First-principles data

B20 PdAl, Nb_Al center, on 1 of 16 sublattice sites
functional: optB88-vdW
density of states within about 0.4 eV of the Fermi level: 0.229 states/eV per atom

Mn2HfSnO6 (space group R3), Ga substituting for Mn (6-fold site), 1 in 8
functional: PBEsol
substitution energy: 0.59 eV

NaAgV2O4F4 (space group P2/c, #13)
functional: HSEsol
computed widest gap near the Fermi level: 3.375 eV
computed gap between filled and empty levels: 3.375 eV

Mn3Ni2 (space group P4/mmm, #123), (110) face, film thickness 7.8 Å
functional: PBEsol
remark: doubtful
net moment: 1.78 μB per atom

Y2PtGa8 (space group P4/mmm)
functional: r2SCAN
density of states within about 0.4 eV of the Fermi level: 0.316 states/eV per atom

LaPt4Pd (space group P6/mmm, #191)
functional: PBEsol
energy of formation: -0.71 eV per atom

W3Sn (space group Pm-3n, #223)
functional: MACE-MPA-0 (machine-learned potential)
energy of formation: 0.37 eV per atom

Sc3Rh2Al (space group P4/mmm, #123), (110) face, film thickness 9.1 Å
functional: SG4
remark: doubtful
density of states within about 0.2 eV of the Fermi level: 0.717 states/eV per atom

Ba2SrS3 (space group Immm, #71), (010) face, film thickness 9.3 Å
functional: HSE06
computed band gap: 3.22 eV

IrPtNi2Al4 (space group I4mm), (100) surface, 6.1 Å film
functional: HSE06
density of states within about 0.2 eV of the Fermi level: 0.380 states/eV per atom

Ni4Cu3Al7 (space group Amm2, #38), Ge_Al center (site 2 of 7), Ge doping level: 14.3%
functional: GAM
density of states within about 0.4 eV of the Fermi level: 0.289 states/eV per atom

ScCuGe (space group P-62m), (10-10) surface, 22.3 Å film
functional: PBEsol
work function: 3.20 eV